formula & space group & theory & remark & result \\
\hline
In₀.₂₅Ga₀.₇₅As₀.₂₅Sb₀.₇₅/Al₀.₇₅Ga₀.₂₅As₀.₀₆₂₅Sb₀.₉₃₇₅ heterojunction on a (001) GaSb substrate & - & HSE06+SOC & - & electron barrier from the first layer into the second 0.811 eV; hole barrier from the first layer into the second 0.277 eV; calculated first layer's gap 0.323 eV; calculated second layer's gap 1.41 eV \\
F-43m ZnS(110) on I-42d ZnSnP2(100) & - & r2SCAN+rVV10 & - & work of separation 0.478 J/m²; shortest distance across 2.34 Å; interface dipole 0.395 eV \\
P63/mmc Ti(0001) on P63mc AlN(10-10) & - & r2SCAN+rVV10 with HSE06 band edges & this method failed a lab check: a barrier's change between two metals on one substrate & electron barrier 2.48 eV; hole barrier 3.17 eV \\
film of cubic InSb(100) on monoclinic HfO₂(111̄) & - & r2SCAN+rVV10 & - & work of separation 0.535 J/m²; shortest distance across 2.26 Å; interface dipole 0.487 eV \\
P63/mmc Ti2AlC(0001) on P43212 ZnP2(001) & - & r2SCAN+rVV10 & this method failed a lab check: work of separation & work of separation 2.57 J/m² \\
film of sulvanite-type Cu₃TaTe₄(100) on cubic Ge(110) & - & r2SCAN+rVV10 & - & work of separation 0.737 J/m²; shortest distance across 2.43 Å; interface dipole -0.670 eV \\
In₀.₂₅Al₀.₂₅Ga₀.₅As₀.₃₁₂₅P₀.₆₈₇₅/AlGaP (25% Al) heterojunction on a (001) GaAs₀.₅P₀.₅ substrate & - & HSE06+SOC & - & electron barrier from the first layer into the second -0.143 eV; hole barrier from the first layer into the second 0.191 eV; calculated first layer's gap 1.96 eV; calculated second layer's gap 2.01 eV \\
rock-salt MgO(100) contacted by δ-NbN(100), lattice match 2 & - & r2SCAN+rVV10 with HSE06 band edges & this method failed a lab check: a barrier's change between two metals on one substrate & electron barrier 2.01 eV; hole barrier 4.68 eV \\
film of cubic ScPt(110) on hexagonal AlN(101̄0) & - & r2SCAN+rVV10 & this method failed a lab check: work of separation & work of separation 2.04 J/m² \\
ScSi/InGaP₂(001) contact & - & r2SCAN & - & interface energy -0.0679 J/m² \\
Pnma YScO3(100) on I-42d AgGaS2(110) & - & r2SCAN+rVV10 & - & work of separation 1.18 J/m²; shortest distance across 1.87 Å; interface dipole -1.33 eV \\
film of monoclinic TaTe₂(201̄) on tetragonal SnO₂(100) & - & r2SCAN+rVV10 & this method failed a lab check: work of separation & work of separation 0.403 J/m² \\
P63/mmc Ti2AlC(0001) on Ima2 Ca2Ga2O5(010), fit 2 & - & r2SCAN+rVV10 & - & shortest distance across 1.94 Å; interface dipole 1.20 eV \\
film of monoclinic InTaO₄(010) on rhombohedral Al₂O₃(011̄2) & - & r2SCAN+rVV10 & - & work of separation 2.40 J/m²; shortest distance across 1.88 Å; interface dipole -0.723 eV \\
Cu alloyed with Hg (T = 700 K) & - & r2SCAN & - & free energy of segregation to grain boundaries -0.511 eV; segregation energy at the deepest site -0.887 eV; volume added per dissolved atom 9.76 Å³ \\
rhombohedral TlSbTe₂(101̄4) on top of cubic Ge(100) & - & r2SCAN+rVV10 with HSE06 band edges & - & valence offset (film less substrate) -0.118 eV; conduction offset (film less substrate) -0.678 eV \\
P21/c MoO2(010) on F-43m InSb(100) & - & r2SCAN+rVV10 with HSE06 band edges & this method failed a lab check: a barrier's change between two metals on one substrate & electron barrier 0.211 eV; hole barrier -0.122 eV \\
tetragonal TeO₂(101) contacted by fcc Ag(111) & - & r2SCAN+rVV10 with HSE06 band edges & this method failed a lab check: a barrier's change between two metals on one substrate & electron barrier 1.25 eV; hole barrier 2.87 eV \\
film of hexagonal La(0001) on orthorhombic CaH₂(011) & - & r2SCAN+rVV10 & - & shortest distance across 2.34 Å; interface dipole 0.836 eV \\
film of body-centered tetragonal In(110) on C49 ZrSi₂(001), lattice match 4 & - & r2SCAN+rVV10 & - & work of separation 1.46 J/m²; shortest distance across 2.68 Å; contact potential -0.316 eV \\
Ni(111) on Mg2SiO4(100) (olivine structure) & - & r2SCAN+rVV10 with HSE06 band edges & - & electron barrier 3.76 eV \\
film of cubic CeO₂(111) on hexagonal MoSe₂(0001) & - & r2SCAN+rVV10 & - & work of separation 0.369 J/m²; shortest distance across 3.08 Å; interface dipole 0.0269 eV \\
P63/mmc Zr(0001) on R-3 BaSnF6(01-12) & - & r2SCAN+rVV10 & - & shortest distance across 2.10 Å; interface dipole 0.589 eV \\
film of β-W(110) on L12 HfIr₃(110) & - & r2SCAN+rVV10 & - & work of separation 6.32 J/m²; shortest distance across 2.53 Å; contact potential -0.0557 eV \\
film of pyrite-type PdSb₂(100) on orthorhombic GeF₂(011) & - & r2SCAN+rVV10 & this method failed a lab check: work of separation & work of separation 0.273 J/m² \\
film of bcc Li(110) on tetragonal Zr₂Si(211) & - & r2SCAN+rVV10 & - & work of separation 1.85 J/m²; shortest distance across 2.57 Å; contact potential -0.813 eV \\
monoclinic YTaO₄(001) contacted by hexagonal LaCu₂(0001) & - & r2SCAN+rVV10 with HSE06 band edges & this method failed a lab check: a barrier's change between two metals on one substrate & electron barrier 0.732 eV; hole barrier 4.90 eV \\
IrO₂/CdSe(0001) contact & - & r2SCAN with HSE06 band edges & this method failed a lab check: a barrier's change between two contacts on one III–V crystal; this method failed a lab check: a barrier's change between two nitrides or other such compounds on Si or Ge & electron barrier 0.175 eV; hole barrier 1.24 eV \\
film of tetragonal HfO₂(100) on cubic BaSnO₃(110), lattice match 2 & - & r2SCAN+rVV10 & - & work of separation 1.80 J/m²; shortest distance across 1.97 Å; interface dipole -0.444 eV \\
film of bcc K(110) on tetragonal SnO₂(100) & - & r2SCAN+rVV10 & - & shortest distance across 2.53 Å; interface dipole -3.48 eV \\
PbAl₂O₄ (lead aluminate) & Ama2, #40 & an optimally tuned hybrid with spin-orbit coupling & - & calculated band gap 6.11 eV \\
Mo₀.₇₅W₀.₂₅Se₂/ZrSe₂ bilayer & - & r2SCAN+rVV10 & - & binding energy 15.8 meV/Å²; spacing 3.46 Å; interface dipole -0.0967 eV \\